At the rVV10 level, ZrTaMo2S8 (zirconium tantalum molybdenum sulfide) (No. 25) shows a density of states within about 0.4 eV of the Fermi energy of 0.557 states/eV per atom. According to optB88-vdW, a neutral Vac_Bi center (next to 2 Bi, 1 Sb and 3 Sn) in Bi3SbSn3 (No. 2) (supercell size: 28 atoms) has a density of states within about 0.4 eV of the Fermi energy of 0.563 states/eV per atom. According to DFT-PBEsol, the Rh-Ni-Al compound RhNiAl (No. 69) has a density of states within about 0.4 eV of the Fermi energy of 0.701 states/eV per atom. According to vdW-DF2, Pb substituting for Ga (6-fold site) in Y3Cu2Ga9 (C2/m) (1 in 18) has a density of states within about 0.4 eV of the Fermi energy of 0.322 states/eV per atom. According to r²SCAN+SOC, a Cd_Au center in Au-Zn-Ga compound Au2ZnGa2 (No. 194) (1 in every 12 substituted) has a density of states within about 0.4 eV of the Fermi energy of 0.328 states/eV per atom. According to r²SCAN+SOC, a neutral Cu-on-Pd antisite (site 2 of 2) in Pd3Cu3Sn2 (Pmm2) (32-atom cell) has a density of states within about 0.4 eV of the Fermi energy of 0.341 states/eV per atom. According to DFT (r2SCAN), a Sc_Ti center in Ti-Rh-Cu compound TiRhCu4 (No. 216) (1 in every 4 substituted) has a density of states within about 0.4 eV of the Fermi energy of 0.626 states/eV per atom. According to DFT (r2SCAN), a neutral Vac_Si center (site 2 of 13) in CGe2Si13 (No. 8) (supercell size: 32 atoms) has a density of states within about 0.4 eV of the Fermi energy of 0.139 states/eV per atom. According to HISS, a Zr_La center in La-Fe compound LaFe (No. 166) (1 in every 14 substituted) has a density of states within about 0.4 eV of the Fermi energy of 0.647 states/eV per atom, a spin polarization near E_F of -10.35 %, a total magnetic moment per cell of 27.18 μ_B and a highest spin moment of any atom of 2.829 μ_B. At the BEEF-vdW level, Fe2GaSi (iron gallium silicide) (No. 123) shows a density of states within about 0.4 eV of the Fermi energy of 0.856 states/eV per atom, a spin polarization near E_F of -2.18 % and a highest spin moment of any atom of 0.018 μ_B. According to hybrid DFT (HSE06), a neutral As vacancy in Ca2Cu2AsSb (P-6m2) (24-atom cell) has a density of states within about 0.4 eV of the Fermi energy of 0.136 states/eV per atom. At the WC level, V9Mo2 (C2/m) shows a density of states within about 0.4 eV of the Fermi energy of 1.352 states/eV per atom. At the HISS level, a (100)-oriented surface of Ti-Cu compound TiCu2 (No. 63) (7.9-Å-thick slab) shows a density of states within about 0.4 eV of the Fermi energy of 0.631 states/eV per atom. At the DFT-PBEsol level, a neutral Ca_La center in CaLaSe2 (calcium lanthanum selenide) (No. 123) (supercell size: 32 atoms) shows a density of states within about 0.4 eV of the Fermi energy of 0.327 states/eV per atom. At the optB88-vdW level, a Ta_Ti center in L12 Pd3Ti (1 in every 8 substituted) (remark: doubtful) shows a density of states within about 0.4 eV of the Fermi energy of 1.074 states/eV per atom. At the DFT-PBEsol level, LaRh2P2 (Cmme) shows a density of states within about 0.4 eV of the Fermi energy of 0.514 states/eV per atom. According to rVV10, a neutral Li interstitial in Nb2W2STe7 (P3m1) (36-atom cell) has a density of states within about 0.4 eV of the Fermi energy of 0.484 states/eV per atom. According to DFT (LDA), the Li-Ag-Cu compound Li4AgCu (No. 38) has a density of states within about 0.4 eV of the Fermi energy of 0.352 states/eV per atom. At the r²SCAN+D3(BJ)-ATM level, GaN2PZr4 (No. 187) shows a density of states within about 0.4 eV of the Fermi energy of 0.288 states/eV per atom. At the hybrid DFT (HSE06) level, SrRu2Ge2 (strontium ruthenium germanide) (No. 139) shows a density of states within about 0.4 eV of the Fermi energy of 0.218 states/eV per atom. According to DFT (r2SCAN), a Li_Ni center (site 4 of 4) in Fe-Pt-Ni compound Fe4Pt3Ni7 (No. 123) (dopant: Li, 7.14%) has a density of states within about 0.4 eV of the Fermi energy of 0.863 states/eV per atom, a spin polarization near E_F of -59.82 %, a total magnetic moment per cell of 34.97 μ_B and a highest spin moment of any atom of 2.997 μ_B. At the optB88-vdW level, Ba2IrGaN (barium iridium gallium nitride) (No. 123) shows a density of states within about 0.4 eV of the Fermi energy of 0.608 states/eV per atom. At the hybrid DFT (HSE06) level, a P_N center in ε-Co3N (1 in every 6 substituted) (remark: doubtful: the cell isn't fully relaxed) shows a density of states within about 0.4 eV of the Fermi energy of 0.198 states/eV per atom, a spin polarization near E_F of -34.45 %, a total magnetic moment per cell of 36.01 μ_B and a highest spin moment of any atom of 2.178 μ_B. According to DFT-PBEsol, a Ga_Al center in Ba-Mg-Pd-Al compound BaMgPdAl (No. 160) (1 in every 8 substituted) has a density of states within about 0.4 eV of the Fermi energy of 0.754 states/eV per atom.